## NaAsI3 (space group C2/m, monoclinic)
r2SCAN+rVV10 results
electrons per atom (filled shells, As 4s): 1.9
band centre from the valence band top (filled shells, As 4s): -10.30 eV
electrons per atom (filled shells, As 4p): 2.9
electrons per atom (filled shells, I 5p): 5.3
band centre from the valence band top (filled shells, I 5p): -1.55 eV

## Zn2YCa (space group P4/mmm, tetragonal)
r²SCAN results
electrons per atom (filled shells, Y 4d): 2.7
band centre from the Fermi level (filled shells, Y 4d): -1.53 eV
electrons per atom (filled shells, Zn 3d): 10
band centre from the Fermi level (filled shells, Zn 3d): -7.16 eV

## Sn2Ga (space group C2/m, monoclinic)
r²SCAN results
electrons per atom (filled shells, Ga 4s): 1.4
band centre from the Fermi level (filled shells, Ga 4s): -5.48 eV
electrons per atom (filled shells, Ga 4p): 1.8
band centre from the Fermi level (filled shells, Ga 4p): -4.17 eV
electrons per atom (filled shells, Sn 5s): 1.6
band centre from the Fermi level (filled shells, Sn 5s): -6.56 eV

## Ti3O5F (space group P-1, triclinic)
r2SCAN+U results
electrons per atom (filled shells, Ti 3d): 1.9
band centre from the valence band top (filled shells, Ti 3d): -4.96 eV
electrons per atom (filled shells, O 2p): 4.9
band centre from the valence band top (filled shells, O 2p): -4.70 eV
electrons per atom (filled shells, F 2p): 5.6
band centre from the valence band top (filled shells, F 2p): -7.26 eV